DFT results

Calculations on Ga2Na2OSe3 (C2) (uniaxial strain ε = +0.5% along [010]) with PBEsol yield a calculated band-gap energy of 1.7 eV.
With HLE17, we obtain for F6NiSr (R-3m) (under an applied pressure of 4 GPa) a calculated band-gap energy of 1.8 eV.
With HSE06, we obtain for ordered Mg0.4Cd0.6S (R-3m) (+2% biaxial (10-10) strain at constant perpendicular cell length) a calculated band-gap energy of 1.9 eV.
Calculations on N2NbZr (P4/mmm) ([110]–[001] shear strain: +2.25%) with HSE06 yield a calculated band-gap energy of 0.0 eV.
With LDA, we obtain for ZnInNO (Pmc21) a calculated band-gap energy of 0.1 eV.
Calculations on N2Si (Pa-3) (uniaxial strain ε = +1% along [111]) with GFN1-xTB (tight binding) yield a calculated band-gap energy of 6.9 eV.
With r2SCAN, we obtain for Cu2MgSr (R3m) a calculated band-gap energy of 0.0 eV.
With LDA, we obtain for IrPtSi (F-43m) a calculated band-gap energy of 0.0 eV.
Calculations on ZnSeF (C2) (+0.8% biaxial strain in the (001) plane) with HSE06 yield a calculated band-gap energy of 2.8 eV.
Calculations on Al3BNP3 (Cm) with LAK yield a calculated band-gap energy of 0.9 eV.
With revPBE0, we obtain for K2Li2P2Sr (R-3m) a calculated band-gap energy of 0.2 eV.
Calculations on CdF3In (Pm-3m) with AM05 yield a calculated band-gap energy of 3.2 eV.
Calculations on ZrPt5 (Cmmm) with HSEsol yield a calculated band-gap energy of 0.0 eV.
With r2SCAN, we obtain for ordered HgS0.5Te0.5 (P-4m2) a calculated band-gap energy of 0.0 eV.
Calculations on Cl6CsPbTl (P312) (+2% (11-20) biaxial strain) with HSE06 yield a calculated band-gap energy of 3.0 eV.
Calculations on zinc silicon nitride (ZnSiN2) (R3m) ([1-100]–[0001] shear strain: +2.25%) with HSE06 yield a calculated band-gap energy of 2.0 eV.